Simulation summary

HSE gives a C-on-O substitution (C_O) in wurtzite OZn (P63mc) (charge -1, spin 1/2, about C1 symmetry, nucleus: O with 4 Zn at 1.96 to 2.04 Å, 3.19 Å from the atom with the most spin) a ¹⁷O A-tensor eigenvalue of smallest magnitude of -19.8 MHz, a principal component of A(¹⁷O) with the second-largest magnitude of -19.9 MHz, a ¹⁷O principal hyperfine coupling constant (largest in magnitude) of -37.5 MHz and a core-polarization contribution to the ¹⁷O isotropic hyperfine coupling constant of 4.59 MHz.
HSE gives an oxygen–silicon divacancy (Va_O–Va_Si) in quartz (O2Si) (P3221) (charge -1, spin 1/2, about C1 symmetry, nucleus: O with 2 Si at 1.60 to 1.65 Å, 2.7 Å from the atom with the most spin) a ¹⁷O A-tensor eigenvalue of smallest magnitude of -3.87 MHz, a principal component of A(¹⁷O) with the second-largest magnitude of -4.08 MHz, a ¹⁷O principal hyperfine coupling constant (largest in magnitude) of -9.12 MHz and a core-polarization contribution to the ¹⁷O isotropic hyperfine coupling constant of 1.16 MHz.
HSE predicts that a complex of a N-on-O substitution and a N-on-O substitution (N_O–N_O) in bixbyite In2O3 (Ia-3) (charge +1, spin 1/2, about C2 symmetry, nucleus: O with 4 In at 2.13 to 2.24 Å, 2.77 Å from the atom with the most spin, mean of 2 alike) has a ¹⁷O A-tensor eigenvalue of smallest magnitude of -10.7 MHz, a principal component of A(¹⁷O) with the second-largest magnitude of -11.0 MHz, a ¹⁷O principal hyperfine coupling constant (largest in magnitude) of -23.9 MHz and a core-polarization contribution to the ¹⁷O isotropic hyperfine coupling constant of 3.29 MHz.
HSE gives a Co-on-Hf substitution (Co_Hf) in m-HfO2 (charge -1, spin 2, about C1 symmetry, nucleus: O with 3 Hf at 2.12 to 2.22 Å and 1 Co at 2.17 Å, 2.17 Å from the atom with the most spin) a ¹⁷O A-tensor eigenvalue of smallest magnitude of -5.65 MHz, a principal component of A(¹⁷O) with the second-largest magnitude of -6.63 MHz, a ¹⁷O principal hyperfine coupling constant (largest in magnitude) of -17.2 MHz and a core-polarization contribution to the ¹⁷O isotropic hyperfine coupling constant of 2.95 MHz.
HSE predicts that a Cu interstitial (Cu_i) in corundum (Al2O3) (charge +3, spin 1, about S6 symmetry, nucleus: O with 4 Al at 1.84 to 2.01 Å, 4.6 Å from the atom with the most spin, mean of 6 alike) has a ¹⁷O A-tensor eigenvalue of smallest magnitude of -0.01 MHz, a principal component of A(¹⁷O) with the second-largest magnitude of -0.02 MHz, a ¹⁷O principal hyperfine coupling constant (largest in magnitude) of -1.97 MHz and a core-polarization contribution to the ¹⁷O isotropic hyperfine coupling constant of 0.45 MHz.
HSE predicts that a N-on-O substitution (N_O) in argutite (GeO2) (charge +2, spin 1/2, about C1 symmetry, nucleus: O with 3 Ge at 1.84 to 1.90 Å, 2.47 Å from the atom with the most spin) (remark: this charge is never the stable one) has a ¹⁷O A-tensor eigenvalue of smallest magnitude of 2.77 MHz, a principal component of A(¹⁷O) with the second-largest magnitude of 3.48 MHz, a ¹⁷O principal hyperfine coupling constant (largest in magnitude) of -5.01 MHz and a core-polarization contribution to the ¹⁷O isotropic hyperfine coupling constant of 2.09 MHz.
HSE gives Si on Ga's site next to a vacancy of Ga in InGaZnO4 (P2/m) (Ga and Zn ordered in rows, charge -1, spin 1/2, about C1 symmetry, nucleus: O with 3 In at 2.09 to 2.11 Å, 3.17 Å from the atom with the most spin) (remark: this charge is never the stable one) a ¹⁷O A-tensor eigenvalue of smallest magnitude of -0.78 MHz, a principal component of A(¹⁷O) with the second-largest magnitude of -0.96 MHz, a ¹⁷O principal hyperfine coupling constant (largest in magnitude) of -13.3 MHz and a core-polarization contribution to the ¹⁷O isotropic hyperfine coupling constant of 3.34 MHz.
HSE predicts that interstitial O in hexagonal La2O3 (P-3m1) (charge -1, spin 1/2, about C2h symmetry, nucleus: O with 4 La at 2.35 to 2.41 Å and 1 O at 2.47 Å, 2.47 Å from the atom with the most spin, mean of 2 alike) (remark: this charge is never the stable one) has a ¹⁷O A-tensor eigenvalue of smallest magnitude of -3.37 MHz, a principal component of A(¹⁷O) with the second-largest magnitude of -3.50 MHz, a ¹⁷O principal hyperfine coupling constant (largest in magnitude) of -58.8 MHz and a core-polarization contribution to the ¹⁷O isotropic hyperfine coupling constant of 15.9 MHz.